Simulation summary

According to r2SCAN, (111) cleavage through a layer of substitutional Ge on Si sites in Co1 Si2 (Fm-3m, No. 225) (fluorite-type structure, 2.05 Ge per nm² or 1 per 4 primitive cells of the plane, neutral cell, cut between atomic planes 1.53 Å apart, with Si outermost on both sides) (remark: not checked against measurements) has a relaxed ΔW_sep per Ge atom (bulk-to-surface E_seg, negative if embrittling) of -0.71 eV, a change in relaxed work of separation ΔW_sep/W_sep,0 relative to the pure crystal of -6.9 % and a Griffith work of fracture after relaxation (both fracture surfaces together) of 3.13 J/m².